First-principles data

Zn2Co3B2 [Cmmm], magnetic ordering: ferromagnetic
functional: hybrid DFT (HSE06)
remark: doubtful: the cell isn't fully relaxed
computed band gap: 0.00 eV

CoCdF5 [Immm], spin polarization neglected
functional: DFT (r2SCAN)
cell volume per atom: 13.3 Å3/atom

Al2SSe2 [I4_1md], under uniaxial strain of -3.6% in the [110] direction, other dimensions fixed
functional: PBE0
computed direct band gap: 4.129 eV

C6H10F6N2Si [P2/c], 8 GPa
functional: rVV10
effective mass of electrons: 1.58 m0

Zr8Co6PdPt [P2/m]
functional: DFT (r2SCAN)
⟨d⟩ from the Zr site to its 14 NNs: 3.001 Å

Hg2Mg2SSe3 [P3m1], in the unit cell of Mg2Cd2SSe3
functional: hybrid DFT (HSE06)
C33: 85.54 GPa
C44: 14.57 GPa
ν_H: 0.361
longitudinal acoustic velocity (polycrystalline average): 3.700 km s⁻¹
polycrystalline shear wave velocity: 1.728 km s⁻¹
Θ_D (elastic): 193.7 K

AlZn3Sr2 [P-6m2]
functional: PET-OMAD-S (machine-learned potential)
C44: 24.58 GPa
ν_H: 0.291
longitudinal acoustic velocity (polycrystalline average): 3.651 km s⁻¹
polycrystalline shear wave velocity: 1.982 km s⁻¹
Θ_D (elastic): 226.2 K

V3TiSi2C6 [P3m1]
functional: MACE-MPA-0 (machine-learned potential)
cell volume per atom: 11.5 Å3/atom

Cu3SnO4 [Pmm2]
functional: MACE-MPA-0 (machine-learned potential)
energy relative to the I-42m ordering: 33.14 meV atom⁻¹

Hf3Fe [Cmcm]
functional: CHGNet 0.3.0 (machine-learned potential)
remark: doubtful: it relaxed to a cell whose proportions differ from the given one's by over 8%
cell volume per atom: 19.1 Å3/atom

SrBaSb2O6 [Cm]
functional: MS1
cell volume per atom: 15.0 Å3/atom

Ni5Co [P-62m]
functional: SevenNet-0 (machine-learned potential)
cell volume per atom: 10.9 Å3/atom

In2Pb2S3Po2 [P-3m1]
functional: mBEEF
remark: doubtful: it includes the strain energy of another functional's geometry
enthalpy of formation: -0.33 eV atom⁻¹

LuMn2Sn2 [I4/mmm]
functional: DFT-PBEsol
remark: not the ground state
enthalpy of formation: -0.07 eV atom⁻¹

Cd2Hg3Se5 [R-3m]
functional: DFT-PBEsol
enthalpy of formation: -0.23 eV atom⁻¹

OsAc2KSe6 [Fm-3m]
functional: r²SCAN+SOC
magnetization M: 0.28 μB per atom